Simulation summary

Pd3MnPtNi7 in Pmm2 by PBEsol -> lattice constant a 3.667 angstrom, lattice parameter b 3.681 angstrom, cell length c 10.79 angstrom, crystal density 11.17 g cm⁻³, mean nearest-neighbor separation 2.544 angstrom, Mn–neighbour distance averaged over the 12 closest atoms 2.605 angstrom
RbCu2VS4 in No. 40, chlorine at the sulfur position (Cl_S) (next to 2 Cu and 1 V), 1 out of 16 by HSE06 -> lattice constant a 7.585 angstrom, lattice parameter b 18.58 angstrom, cell length c 5.513 angstrom, average bond length at the dopant site (3 nearest neighbors) 2.623 angstrom, relative change in volume per atom 1.972 %
MnCo2Ni in No. 123 by PBEsol -> lattice constant a 3.459 angstrom, cell length c 3.447 angstrom, crystal density 9.319 g cm⁻³, mean nearest-neighbor separation 2.442 angstrom, Co–neighbour distance averaged over the 12 closest atoms 2.443 angstrom
Ta4C2SbAs in No. 187, silicon at the arsenic position (SiAs), 1 out of 4 by r2SCAN -> lattice constant a 3.342 angstrom, cell length c 12.34 angstrom, average bond length at the dopant site (6 nearest neighbors) 2.627 angstrom, relative change in volume per atom -0.445 %
GaAlO3 in No. 8 by r2SCAN -> lattice constant a 15.95 angstrom, lattice parameter b 3.067 angstrom, cell length c 6.129 angstrom
AgInSn in F-43m by r2SCAN -> lattice constant a 6.671 angstrom, crystal density 7.637 g cm⁻³, mean nearest-neighbor separation 2.889 angstrom, Ag–neighbour distance averaged over the 8 closest atoms 2.889 angstrom
Ta2WMoSe8 in P3m1, Nb substituting for Ta (site 2 of 2), 1 in 6 by rVV10 -> lattice constant a 3.427 angstrom, cell length c 26.12 angstrom, average bond length at the dopant site (6 nearest neighbors) 2.625 angstrom, relative change in volume per atom -0.035 %
TaV2Mn3 in No. 123 by r2SCAN -> lattice constant a 2.924 angstrom, cell length c 8.775 angstrom, crystal density 9.910 g cm⁻³, mean nearest-neighbor separation 2.516 angstrom, shortest interatomic contact 2.498 angstrom
Fr2AgInCl6 in No. 225, oxygen at the chlorine position (OCl), 1 out of 24 by r2SCAN -> lattice constant a 10.54 angstrom, average bond length at the dopant site (2 nearest neighbors) 2.097 angstrom, relative change in volume per atom -1.161 %
Ca2PdCuP2 in No. 187, platinum at the palladium position (PtPd), 1 out of 4 by r2SCAN -> lattice constant a 4.030 angstrom, cell length c 8.197 angstrom, average bond length at the dopant site (3 nearest neighbors) 2.314 angstrom, relative change in volume per atom 0.130 %
Pt7Cu in No. 225, lead at the copper position (PbCu), 1 out of 4 by r2SCAN -> lattice constant a 7.861 angstrom, average bond length at the dopant site (12 nearest neighbors) 2.853 angstrom, relative change in volume per atom 2.129 %
SrPt2Zn3 in No. 191, zirconium at the strontium position (ZrSr), 1 out of 6 by r2SCAN -> lattice constant a 5.483 angstrom, cell length c 4.132 angstrom, average bond length at the dopant site (18 nearest neighbors) 3.266 angstrom, relative change in volume per atom -2.204 %